## Cu2InBi2Se2O4 in I4/mmm
r²SCAN+rVV10 results
density of states within about 0.4 eV of the Fermi level: 0.232 states/eV per atom

## InGaSe2 in P3m1, sheet, 2 layers
rev-vdW-DF2 results
calculated band gap: 0.92 eV

## Mg2Zn3S4Se in Imm2, no. 44
MACE-MPA-0+D3(BJ) (machine-learned potential) results
remark: without LO-TO splitting
highest zone-center phonon: 395 cm⁻¹

## Pb2SnSeTe2 (11-20) surface in P3m1, no. 156, t_film = 11.1 Å
optB86b-vdW results
ionization energy: 4.76 eV